N12 run on ordered Ba0.5Sr0.5AgP in P-3m1, (0001) biaxial strain, ε = -1.2% (remark: doubtful: the gap is so narrow that the bands may be crossed or inverted) finished: theoretical smallest direct gap = 0.632 eV
TPSSh run on YAlCO in P63mc finished: theoretical smallest direct gap = 2.848 eV
GW (G₀W₀@HSE06) run on LiTiNO in Pmmn finished: theoretical smallest direct gap = 2.497 eV
r²SCANh run on Na2PbSe2 in P-3m1 finished: theoretical smallest direct gap = 2.446 eV
hybrid DFT (HSE06) run on ZrSnSSe3 in P3m1, P = 1.5 GPa finished: theoretical smallest direct gap = 1.617 eV
DD-RSH-CAM run on Mg2NH in R-3m finished: theoretical smallest direct gap = 3.676 eV
GW (G₀W₀@HSE06) run on Ga2BP3 in P3m1, -2.4% uniaxial strain along [0001] finished: theoretical smallest direct gap = 1.893 eV
DFT (r2SCAN) run on ordered In0.75Ga0.25P0.75Sb0.25 in R3m finished: theoretical smallest direct gap = 0.429 eV
DFT (r2SCAN) run on BaCa2PBi in P4mm finished: theoretical smallest direct gap = 1.714 eV
hybrid DFT (HSE06) run on ordered Zn2AsI0.5Br0.5 in I-4, (100) biaxial strain, ε = +0.8% finished: theoretical smallest direct gap = 2.163 eV
rSCAN run on SrAl2C2 in P-3m1, +2.4% (0001) biaxial strain, out-of-plane dimension fixed finished: theoretical smallest direct gap = 1.740 eV
hybrid DFT (HSE06) run on Ca4TeSeF4 in Cmmm, +3% (001) biaxial strain, out-of-plane dimension fixed finished: theoretical smallest direct gap = 3.079 eV, energy relative to the unstrained cell = 13.29 meV/atom, mean in-plane stress, positive in tension = 3.541 GPa
DFT (PBEsol) run on Li2PtS2 in Cmc21 finished: theoretical smallest direct gap = 1.561 eV
M05-2X run on Rb2PdH6 in Fm-3m, +1.6% uniaxial strain along [110] finished: theoretical smallest direct gap = 6.692 eV
PBEsol+D3(BJ) run on K2CaCdP2 in P-4m2 finished: theoretical smallest direct gap = 0.969 eV
DFT (PBEsol) run on zinc monoxide in R3m, +1.5% strain applied along the [0001] axis finished: theoretical smallest direct gap = 0.652 eV; vs experiment: unstrained ZnO (P63mc): band gap = 3.3 eV (298 K)